Calculated properties

bare Ir(111), surface Ir atom (bonded to H and 9 Ir, and to B of the adsorbate; 0.1 Å above the adsorbate-free surface's top heavy atom; one of 2 alike) beside reacted BH3 (split into BH (on Ir) and 2 × H (on Ir)), coverage 0.98 per nm²
functional: r²SCAN ΔSCF on r²SCAN+rVV10 geometries
remark: its lab check passed, but had no case like this; other products may be lower
core-level Ir 4f7/2 binding energy (from the Fermi level, calibrated to one measured line): 60.75 eV
core-level Ir 4f7/2 binding-energy shift (relative to the substrate's own line): -0.06 eV
initial-state part of the Ir 4f7/2 shift (relative to the substrate's own line): -0.32 eV
final-state (screening) part of the Ir 4f7/2 shift (relative to the substrate's own line): 0.26 eV